amorphous HfO2 with 6.7 OH per nm², full inhibitor layer of chlorotrimethylsilane (bound by SiMe3Cl + H* → SiC3H9* + HCl), 1.19 nm² cell, 2.5 molecules per nm²
functional: rev-vdW-DF2//r2SCAN+rVV10
remark: r2SCAN+rVV10 missed its lab check on layers' densities and losses; one patch of a glass that a learned potential made
mean reaction energy per molecule: -0.15 eV
reaction energy of putting back the most weakly held molecule: 0.01 eV

clean (110) surface of molybdenum, full inhibitor layer of butanoic acid (bound by nPrCOOH → C4H7O* + O* + ½ H2), lateral cell area 1.54 nm², 3.9 molecules per square nanometre
functional: RPBE//r2SCAN+rVV10
remark: r2SCAN+rVV10 missed its lab check on layers' densities and losses; the first product reacted further
mean reaction energy per molecule: -1.70 eV
reaction energy of putting back the most weakly held molecule: -0.64 eV

bare Cu(111), full inhibitor layer of trimethoxy(phenyl)silane (bound by SiPh(OMe)3 → SiC9H13O3* + ½ H2), 1.48 nm² cell, 2.0 molecules per nm²
functional: rev-vdW-DF2//r2SCAN+rVV10
remark: r2SCAN+rVV10 missed its lab check on layers' densities and losses; the full layer is unfavourable at 200 °C and 100 Pa; this layer may not form
mean reaction energy per molecule: 0.09 eV
reaction energy of putting back the most weakly held molecule: 0.16 eV

O-terminated TiN(111) with 1 ML O on the sites of the next N layer and H on 1/3 of the O atoms, full inhibitor layer of bis(dimethylamino)dimethylsilane (bound by SiMe2(NMe2)2 + H* → SiC4H12N* + C2H7N), lateral cell area 1.62 nm², 1.8 molecules per square nanometre
functional: RPBE//r2SCAN+rVV10
remark: r2SCAN+rVV10 missed its lab check on layers' densities and losses; sensitive to the site; some protons have moved; this layer may not form
mean reaction energy per molecule: -0.02 eV
reaction energy of putting back the most weakly held molecule: 0.84 eV

methylated amorphous SiO2 (a model of SiOCH), with 2.8 Si-CH3 and 1.4 OH per nm², full inhibitor layer of FC6H4NH2 (bound by FC6H4NH2 → C6H5NF* + H*, opening a bond of the surface), 1.45 nm² cell, 3.4 molecules per nm²
functional: optB88-vdW//r2SCAN+rVV10
remark: r2SCAN+rVV10 missed its lab check on layers' densities and losses; one patch of a glass that a learned potential made; the slab may have a lower form; this layer may not form
mean reaction energy per molecule: -0.68 eV
reaction energy of putting back the most weakly held molecule: -0.54 eV

amorphous Al2O3 with 7.2 OH per nm², full inhibitor layer of (dimethylamino)dimethyl(3,3,3-trifluoropropyl)silane (bound by SiMe2(C2H4CF3)(NMe2) + H* → SiC5H10F3* + C2H7N), 1.11 nm² cell, 1.8 molecules per nm²
functional: rev-vdW-DF2//r2SCAN+rVV10
remark: r2SCAN+rVV10 missed its lab check on layers' densities and losses; one patch of a glass that a learned potential made; the slab has a lower form
mean reaction energy per molecule: -1.18 eV
reaction energy of putting back the most weakly held molecule: -1.20 eV

clean (0001) surface of ruthenium, full inhibitor layer of 1-octanethiol (bound by OctSH → C8H17S* + ½ H2), lateral cell area 1.57 nm², 5.7 molecules per square nanometre
functional: optB88-vdW//r2SCAN+rVV10
remark: r2SCAN+rVV10 missed its lab check on layers' densities and losses
mean reaction energy per molecule: -2.73 eV
reaction energy of putting back the most weakly held molecule: -3.12 eV

amorphous Si<sub>3</sub>N<sub>4</sub> with 4.3×10¹⁴ cm⁻² NH<sub>2</sub> and 4.3×10¹⁴ cm⁻² NH, full inhibitor layer of acetic acid (bound by AcOH + NH2* → C2H3O2* + NH3), lateral cell area 1.16 nm², 4.3 molecules per square nanometre
functional: r2SCAN+rVV10
remark: this method missed its lab check on layers' densities and losses; one patch of a glass that a learned potential made; the slab has a lower form
mean reaction energy per molecule: -0.56 eV
reaction energy of putting back the most weakly held molecule: -0.46 eV